Computed values

aqueous [TiCl4(H2O)2]⁻, octahedral, doublet / B3LYP-D4/C-PCM with no outer waters / maximum harmonic frequency ω$_{max}$: 3817 1/cm
monocation [Au(C$_{5}$H$_{7}$O$_{2}$)(OH)(H$_{2}$O)$_{2}$]⁺ in water solution, square planar, singlet, ligand bound by 1 C; ligand, in any protonation state: acetylacetonate / B3LYP-D4/C-PCM with no outer waters / maximum harmonic frequency ω$_{max}$: 3778 1/cm